Crystal  Space group  Theory  Formation energy per atom [eV/atom]
Ni3CuAl3Si  R3  DFT-r2SCAN  -0.49
BiSb₂AsO₆  P-1  DFT-r2SCAN  -1.35
InClF₂  P-1  r2SCAN+rVV10  -2.33
U₃Pt₄  R-3  DFT-r2SCAN  -0.88